O diffusion in the Ru bulk | r²SCAN+rVV10 (remark: the same calculation in r2SCAN missed its lab check) | energy of the substitutional O above the most stable state of O there: 0.34 eV | energy of the interstitial O above the most stable state of O there: 0.00 eV
lateral O transport along the coincidence interface of the (111) face of Ir with the Si-terminated (111) face of 3C-SiC, periodic interface cell with 4:3 surface cells, 30° between the lattices, SiC strain 1.9% × 1.9% | r2SCAN (remark: this method missed its lab check; an idealized interface) | energy of the substitutional O above the most stable state of O there: 0.03 eV | energy of the interstitial O above the most stable state of O there: 0.00 eV
O diffusion along the coincidence interface of Mo(110) with TiN(001), periodic interface cell with 12:10 surface cells, 26.2° between the lattices, TiN strain -1.9% × -4.1% | RPBE (remark: the same calculation in r2SCAN missed its lab check; an idealized interface) | energy of the substitutional O above the most stable state of O there: 0.77 eV | energy of the interstitial O above the most stable state of O there: 0.00 eV